Calculated properties

r²SCAN predicts that the 119Sn Mössbauer resonance in Y6CoSn2 (space group Imm2) has a chemical isomer shift of tin relative to SnO2 or CaSnO3 of 1.77 mm/s, a quadrupole splitting (QS) at the Sn site of -0.44 mm/s, a principal component of the electric field gradient at the tin site of 5.25 ×10²¹ V/m² and an asymmetry parameter of the electric field gradient at Sn of 0.13.
r²SCAN gives Sc2MgAl (space group P4/mmm) an interband ε2 at 3 eV of 9.5 and an interband ε2 at 5 eV of 8.1.